First-principles data

monoclinic zirconium dioxide, C_O-Ti_Zr pair, charge -1, spin 1/2, on the O site with 4 Zr at a mean 2.21 Å, about C1 symmetry, nucleus: O with 3 Zr at 2.05 to 2.17 Å, 2.98 Å from the atom with the most spin; HSE06 (remark: this charge is never the stable one); net p spin on the atom (in its PAW sphere) 0.016 electrons
sapphire (aluminum oxide), Ca_Al-Si_Al pair, charge -1, spin 1/2, about C1 symmetry, nucleus: O with 3 Al at 1.79 to 1.91 Å, 2.3 Å from the atom with the most spin; HSE06 (remark: this charge is never the stable one); net p spin on the atom (in its PAW sphere) 0.047 electrons